Computed values

We ran r2SCAN+rVV10 on Y4AuTeSe2 (P2/m) and found that its Re εr at 633 nm wavelength is 0.45 and its ε2 at 633 nm is 8.4.

We ran r2SCAN+rVV10 on CsBiN (C2/m) and found that its Re εr at 633 nm wavelength is 3.2 and its ε2 at 633 nm is 7.0.